crystal; symmetry; case; method; remark; result
added oxygen atom in amorphous Pd80Si20; -; average over structural realizations, tunnelling omitted; r²SCAN + harmonic transition-state theory; "not checked against measurements; for H in metallic glasses such barriers are mostly above the measured ones; a learned potential made the glass; may be off by several orders of magnitude"; "log₁₀(D/m² s⁻¹) at 25 °C -31.1; log₁₀(D/m² s⁻¹) at 100 °C -26.2; log₁₀(D/m² s⁻¹) at 400 °C -17.6"
added oxygen atom in amorphous Ta39Al14N47; -; average over structural realizations, tunnelling omitted; PBEsol + harmonic transition-state theory on rescaled r²SCAN geometries and vibrations; "not checked against measurements; a most stable site has a host atom moved to another place, and a lower one may have been missed; a lower path may have been missed; an unconverged hop may be higher; the glass itself settled at a site, which makes this unsure; for H in metallic glasses such barriers are mostly above the measured ones; a learned potential made the glass; may be off by several orders of magnitude"; "log₁₀(D/m² s⁻¹) at 25 °C -46.2; log₁₀(D/m² s⁻¹) at 100 °C -38.2; log₁₀(D/m² s⁻¹) at 400 °C -24.1"
TiC; Fm-3m, No. 225; Cl_i migration, resting state: Cl_C + kicked-out C; RPBE + harmonic transition-state theory on rescaled r²SCAN geometries and vibrations; "not checked against measurements; the lowest interstitial has a host atom off its site, which may take a high barrier to reach; the small cell strains the saddle, raising its energy; a lower path may have been missed; most of the impurity would be trapped at vacancies, so a measured diffusivity would be lower"; "log₁₀ D (D in m²/s) at 100 °C -75.5; log₁₀ D (D in m²/s) at 400 °C -44.7; log₁₀ D (D in m²/s) at 800 °C -30.5; activation energy for diffusion from the Arrhenius slope at 400 °C 5.11 eV; log₁₀[D₀/(m² s⁻¹)] at 400 °C -6.5"
ZrSi2; Cmcm, No. 63; F_i migration, along [010], the slowest diffusion direction; r²SCAN + harmonic transition-state theory; "not checked against measurements; most of the impurity would be trapped at vacancies, so a measured diffusivity would be lower"; "log₁₀ D (D in m²/s) at 100 °C -25.7; log₁₀ D (D in m²/s) at 400 °C -16.8; log₁₀ D (D in m²/s) at 800 °C -12.7; activation energy for diffusion from the Arrhenius slope at 400 °C 1.48 eV; log₁₀[D₀/(m² s⁻¹)] at 400 °C -5.7"
TaN; P-62m, No. 189; Ar_i migration, argon substitutes for and ejects a lattice nitrogen atom during migration, along [001], where diffusion is fastest; RPBE + harmonic transition-state theory on rescaled r²SCAN geometries and vibrations; "not checked against measurements; the small cell strains the interstitial, raising its energy; the small cell strains the saddle, raising its energy; one saddle of the network is mostly a move of host atoms, with an assumed prefactor; a lower path may have been missed; most of the impurity would be trapped at vacancies, so a measured diffusivity would be lower"; "log₁₀ D (D in m²/s) at 100 °C -44.3; log₁₀ D (D in m²/s) at 400 °C -27.0; log₁₀ D (D in m²/s) at 800 °C -19.0; activation energy for diffusion from the Arrhenius slope at 400 °C 2.88 eV; log₁₀[D₀/(m² s⁻¹)] at 400 °C -5.5"
AlTi2N; P63/mmc, No. 194; F_i migration, in the (001) plane, along the fastest axis; RPBE + harmonic transition-state theory on rescaled r²SCAN geometries and vibrations; "not checked against measurements; one saddle of the network is mostly a move of host atoms, with an assumed prefactor"; "log₁₀ D (D in m²/s) at 100 °C -20.5; log₁₀ D (D in m²/s) at 400 °C -14.1; log₁₀ D (D in m²/s) at 800 °C -11.1; activation energy for diffusion from the Arrhenius slope at 400 °C 1.06 eV; log₁₀[D₀/(m² s⁻¹)] at 400 °C -6.1"
Ni2Si; Pnma, No. 62; Ar_i migration, Ar sitting on an Si site, Si displaced, lowest-diffusivity direction, parallel to [001]; r²SCAN + harmonic transition-state theory; "not checked against measurements; the whole cell distorts with the interstitial, so it may depend much on the cell's size; the small cell strains the interstitial, raising its energy; the small cell strains the saddle, raising its energy; one hop wasn't confirmed by a DFT saddle, so a barrier may be higher; a lower path may have been missed; most of the impurity would be trapped at vacancies, so a measured diffusivity would be lower; reaching this path from the most stable site may cost more"; "log₁₀ D (D in m²/s) at 100 °C -21.4; log₁₀ D (D in m²/s) at 400 °C -15.0; log₁₀ D (D in m²/s) at 800 °C -12.1; activation energy for diffusion from the Arrhenius slope at 400 °C 1.05 eV; log₁₀[D₀/(m² s⁻¹)] at 400 °C -7.2"
AlTa2C; P63/mmc, No. 194; B_i migration, in its stable configuration B displaces C and occupies its site, in the direction of fastest diffusion, which lies in the (001) plane; r²SCAN+rVV10 + harmonic transition-state theory on rescaled r²SCAN geometries and vibrations; "not checked against measurements; the lowest interstitial has a host atom off its site, which may take a high barrier to reach; in the undisturbed crystal it would dissolve less, bind to vacancies more strongly and perhaps move faster; most of the impurity would be trapped at vacancies, so a measured diffusivity would be lower; reaching this path from the most stable site may cost more"; "log₁₀ D (D in m²/s) at 100 °C -24.6; log₁₀ D (D in m²/s) at 400 °C -16.6; log₁₀ D (D in m²/s) at 800 °C -12.9; activation energy for diffusion from the Arrhenius slope at 400 °C 1.33 eV; log₁₀[D₀/(m² s⁻¹)] at 400 °C -6.7"
NiSi2; Fm-3m, No. 225; C_i migration; PBEsol + harmonic transition-state theory on rescaled r²SCAN geometries and vibrations; "not checked against measurements; most of the impurity would be trapped at vacancies, so a measured diffusivity would be lower"; "log₁₀ D (D in m²/s) at 100 °C -13.2; log₁₀ D (D in m²/s) at 400 °C -10.3; log₁₀ D (D in m²/s) at 800 °C -8.9; activation energy for diffusion from the Arrhenius slope at 400 °C 0.49 eV; log₁₀[D₀/(m² s⁻¹)] at 400 °C -6.6"
Ta4N5; I4/m, No. 87; H_i migration, tunnelling ignored, direction of most rapid transport, little directional dependence; PBEsol + harmonic transition-state theory on rescaled r²SCAN geometries and vibrations; not checked against measurements; "log₁₀ D (D in m²/s) at 100 °C -31.2; log₁₀ D (D in m²/s) at 400 °C -19.8; log₁₀ D (D in m²/s) at 800 °C -14.5; activation energy for diffusion from the Arrhenius slope at 400 °C 1.91 eV; log₁₀[D₀/(m² s⁻¹)] at 400 °C -5.5"
AlTi2C; P63/mmc, No. 194; N_i migration, in the (001) plane, along the fastest axis; RPBE + harmonic transition-state theory on rescaled r²SCAN geometries and vibrations; "not checked against measurements; most of the impurity would be trapped at vacancies, so a measured diffusivity would be lower; reaching this path from the most stable site may cost more"; "log₁₀ D (D in m²/s) at 100 °C -22.2; log₁₀ D (D in m²/s) at 400 °C -14.8; log₁₀ D (D in m²/s) at 800 °C -11.3; activation energy for diffusion from the Arrhenius slope at 400 °C 1.23 eV; log₁₀[D₀/(m² s⁻¹)] at 400 °C -5.5"
added carbon atom in amorphous Ta4N; -; average over structural realizations, tunnelling omitted; PBEsol + harmonic transition-state theory on rescaled r²SCAN geometries and vibrations; "not checked against measurements; a cell of the glass isn't fully settled; the settled glass's own saddles weren't calculated, which makes the barrier unsure; a most stable site has a host atom moved to another place, and a lower one may have been missed; the glass itself settled at a site, which makes this unsure; for H in metallic glasses such barriers are mostly above the measured ones; a learned potential made the glass; may be off by several orders of magnitude"; "log₁₀(D/m² s⁻¹) at 25 °C -48.8; log₁₀(D/m² s⁻¹) at 100 °C -40.3; log₁₀(D/m² s⁻¹) at 400 °C -25.2"
RhSi; Pnma; C migration by the interstitial mechanism, in the fastest direction, along [100]; RPBE + harmonic transition-state theory on rescaled r²SCAN geometries and vibrations; not checked against measurements; "log₁₀ D (D in m²/s) at 100 °C -20.7; log₁₀ D (D in m²/s) at 400 °C -14.2; log₁₀ D (D in m²/s) at 800 °C -11.3; activation energy for diffusion from the Arrhenius slope at 400 °C 1.06 eV; log₁₀[D₀/(m² s⁻¹)] at 400 °C -6.3"
AlNi3; Pm-3m, No. 221; I_i migration, resting state: I_Al + kicked-out Al; PBEsol + harmonic transition-state theory on rescaled r²SCAN geometries and vibrations; "not checked against measurements; run without spin, though r2SCAN would give the crystal moments; the lowest interstitial has a host atom off its site, which may take a high barrier to reach; in the undisturbed crystal it would dissolve less, bind to vacancies much more strongly and perhaps move faster; the small cell strains the interstitial, raising its energy; the small cell strains the saddle, raising its energy; one saddle of the network is mostly a move of host atoms, with an assumed prefactor; most of the impurity would be trapped at vacancies, so a measured diffusivity would be lower; reaching this path from the most stable site may cost more"; "log₁₀ D (D in m²/s) at 100 °C -22.6; log₁₀ D (D in m²/s) at 400 °C -16.2; log₁₀ D (D in m²/s) at 800 °C -13.3; activation energy for diffusion from the Arrhenius slope at 400 °C 1.05 eV; log₁₀[D₀/(m² s⁻¹)] at 400 °C -8.4"
Ru; P63/mmc, No. 194; S_i migration, along [001], the slowest diffusion direction; r²SCAN+rVV10 + harmonic transition-state theory on rescaled r²SCAN geometries and vibrations; "not checked against measurements; the small cell strains the interstitial, raising its energy; the small cell strains the saddle, raising its energy; most of the impurity would be trapped at vacancies, so a measured diffusivity would be lower"; "log₁₀ D (D in m²/s) at 100 °C -21.1; log₁₀ D (D in m²/s) at 400 °C -14.6; log₁₀ D (D in m²/s) at 800 °C -11.5; activation energy for diffusion from the Arrhenius slope at 400 °C 1.09 eV; log₁₀[D₀/(m² s⁻¹)] at 400 °C -6.4"
Zr; P63/mmc, No. 194; C_i migration, along [001], the slowest diffusion direction; r²SCAN + harmonic transition-state theory; this method missed its lab check on diffusivities; "log₁₀ D (D in m²/s) at 100 °C -38.1; log₁₀ D (D in m²/s) at 400 °C -23.7; log₁₀ D (D in m²/s) at 800 °C -17.0; activation energy for diffusion from the Arrhenius slope at 400 °C 2.40 eV; log₁₀[D₀/(m² s⁻¹)] at 400 °C -5.8"